Simulation summary

rock salt Ga0.75Sc0.25N with compensating vacancies on 4.17% of the cation sites and compensating vacancies on 4.17% of the N sites, stress-free, one quasi-random Ga34Sc12N46 cell by HSE06 on r2SCAN+rVV10 geometries (remark: not checked against measurements) -> valence band top measured from that of the wurtzite phase, using anion alignment 0.17 eV, LUMO level relative to the wurtzite phase's LUMO, aligned at the anions 0.21 eV
isolated slab of 6 cation layers cut parallel to the (-201) plane of β-Ga₂O₃ (space group C2/m), indexed on a 12.2 × 3.0 × 5.8 Å cell, 2×1 cell, with 2 × (O replaced by 2 F) on each face per 45 Å² cell by r2SCAN+rVV10 (remark: not checked against measurements) -> cation interlayer relaxation Δd_1,2 vs. bulk (counted from the surface inward, top and bottom averaged) 6.3 %, cation interlayer relaxation Δd_2,3 vs. bulk (counted from the surface inward, top and bottom averaged) -1.6 %, cation interlayer relaxation Δd_3,4 vs. bulk (counted from the surface inward, top and bottom averaged) 1.3 %
Cl-covered InP(110) at a coverage of 16.3 Cl atoms/nm², starting from the clean surface, reaction HCl(g) → Cl(surface) + 1/2 H2(g), 1.47 nm² cell by HSE06//r2SCAN+rVV10 (remark: r2SCAN+rVV10 missed its lab check on metals; a rebuilt layer, which a real surface needn't reach) -> mean energy change of the reaction on going from zero to this coverage -0.36 eV
gas-phase reaction SnMe3(NEt2) → SnMe2(NEt2) + Me by PBE0-D3(BJ) -> BDE_298 268.3 kJ mol⁻¹, ΔS of reaction at T = 298 K and p = 1 bar 164 J/(mol K)